We ran r2SCAN+rVV10 on OH-terminated a-InGaZnO₄ (rearranged) after substitution of Br for 5.2 OH per nm² (1.16 nm² surface cell) (remark: a rebuilt layer, which a real surface needn't reach; from a provisional projection; one patch of a glass that a learned potential made) and found that its mean ICOHP per Br–Ga bond, added Br with 1 Ga neighbours is -6.92 eV and its average covalent bond order ICOBI between Br and Ga for newly added Br bonded to 1 Ga is 0.97. When a rearranged bare (010)-oriented beta-Ga₂O₃ surface that has adsorbed 5.1 × 10¹⁴ HBr molecules/cm² (1.37 nm² surface cell) is calculated with r2SCAN+rVV10 (remark: a rebuilt layer, which a real surface needn't reach; from a provisional projection), the mean ICOHP per Br–Ga bond, added Br with 1 Ga neighbours is -6.08 eV and the average covalent bond order ICOBI between Br and Ga for newly added Br bonded to 1 Ga is 0.84.